Calculated properties

According to r²SCAN0+SOC, AuScBrI3 (space group P1) has a theoretical band-gap energy of 3.71 eV.

At the DFT-PBEsol level, Au<sub>2</sub>GaAsSe<sub>4</sub> (space group I-4, No. 82) shows a theoretical band-gap energy of 0.25 eV.

According to DFT-r2SCAN, CoPtCu<sub>5</sub> (space group R3m, No. 160) (ε<sub>biax</sub> = -2.4% in the (0001) plane) has a theoretical band-gap energy of 0.00 eV.

According to v2-sregTM, LaZnGa<sub>3</sub> (space group I-4m2, No. 119) (+3.6% shear deformation between [100] and [001]) has a theoretical band-gap energy of 0.00 eV.

At the r²SCAN+rVV10 level, a sheet of SnGeBi4Se8 (+2% biaxial strain in its plane) shows a theoretical band-gap energy of 0.00 eV.

At the DFT-HSE06 level, SnAu<sub>2</sub>InBi (space group P3m1, No. 156) shows a theoretical band-gap energy of 0.00 eV.

At the DFT-HSE06 level, AgAlSnTe<sub>4</sub> (space group I-4, No. 82) shows a theoretical band-gap energy of 1.33 eV.

According to GW (G₀W₀@r²SCAN), Sr<sub>3</sub>CdPtO<sub>6</sub> (space group R-3c, No. 167) has a theoretical band-gap energy of 3.54 eV.